Simulation summary

| Crystal | System | Theory | Remark | Local p-channel spin population (PAW-sphere projection) [electrons] |
|---|---|---|---|---|
| ferroelectric orthorhombic HfO2 | point defect Sr_Hf, charge -1, spin 1/2, about C1 symmetry, nucleus: O with 1 O at 2.07 Å and 4 Hf at 2.18 to 2.32 Å, 2.07 Å from the atom with the most spin | DFT-HSE06 | this charge is never the stable one; the electron may be partly the host's own | 0.305 |